First-principles data

Formula & Space group & Theory & Average Sn nearest-neighbor distance [Å] \\
\hline
Sn4SiCGe4 & P1 & DFT-r2SCAN & 2.345 \\
CSn2Pb & Pmn21 & DFT-r2SCAN & 2.190 \\
Sn$_{3}$Si$_{4}$C$_{3}$ & Cm & DFT-r2SCAN & 2.373 \\